- N2TiZn (space group I-42d), neutral antisite Zn on the N sublattice (ZnN), 40-atom cell, from the pure elements: r2SCAN+D3(BJ)-ATM E_form 6.15 eV
- NbSnTiV (space group F-43m), neutral antisite Nb on the vanadium sublattice (Nb_V), 32-atom cell, from the pure elements: BEEF-vdW (remark: doubtful: it includes the strain energy of another functional's geometry) E_form 0.06 eV
- MoReS3Se (space group Cm), neutral antisite Mo on the Re sublattice (MoRe) (next to 6 S), 24-atom cell, from the pure elements: HSE06+D3(BJ) (remark: doubtful: it includes the strain energy of another functional's geometry) E_form -1.84 eV
- FePd6W (space group P4/mmm), neutral W vacancy (VW), 32-atom cell, from the pure elements: HSE06 (remark: doubtful: it includes the strain energy of another functional's geometry) E_form -1.10 eV
- AgCuGeHgS4 (space group I-4), Zn dopant on a Cu site (ZnCu), 1 in 4: HSE06 (remark: doubtful: it includes the strain energy of another functional's geometry) energy of substitution 0.19 eV
- ZrGeO4 (space group P21/c), (010) surface, 7.0 Å film: r2SCAN+rVV10 ionization potential (IP) 7.76 eV
- Pd5Sn(100) surface (space group C2/m), 12.4 Å film: HSEsol electronic DOS in a window of about ±0.2 eV centered on the Fermi energy 0.374 states/eV per atom
- BiCu3S4 (space group P-43m): PBEsol electronic DOS in a window of about ±0.4 eV centered on the Fermi energy 0.583 states/eV per atom
- SrCuSeF (space group P4/nmm), (100) surface, 4.0 Å film: HSE06 mean nearest-neighbour distance 2.415 angstrom, film thickness measured between the outermost atomic centers 3.043 angstrom, minimum interatomic distance 2.402 angstrom
- Na5H4F (space group R-3m), neutral Na interstitial, 30-atom cell: HSE06 (remark: doubtful) calculated width of the largest electronic gap close to EF 3.886 eV, net spin magnetisation per cell 0.500 μ_B, largest atomic spin magnetic moment 0.024 μ_B
- Ni2AuAgSn4 (space group C2/m): BEEF-vdW formation energy from the elements -0.13 eV/atom
- CdMgSTe (space group P3m1), neutral O interstitial defect (O_i), 36-atom cell, from the pure elements: PBEsol E_form -0.96 eV
- GeSnTe3 (space group Ima2), Cu dopant on a Sn site (CuSn), 1 in 6: LDA electronic DOS in a window of about ±0.4 eV centered on the Fermi energy 0.355 states/eV per atom
- Al5CuTa2 (space group P4/mmm), neutral Al vacancy (VAl) (next to 6 Al, 2 Cu and 4 Ta), 32-atom cell: r²SCAN mean outward relaxation of the nearest neighbours around the defect -0.051 angstrom, maximum host-atom displacement 0.256 angstrom
- AgGaMg2Te4 (space group I-42m), Sn dopant on a Ga site (SnGa), 1 in 4: r2SCAN+rVV10 (remark: doubtful: it includes the strain energy of another functional's geometry) energy of substitution 1.18 eV
- LiLuS2 (space group I41/amd): WC electron effective mass m* 0.34 m_0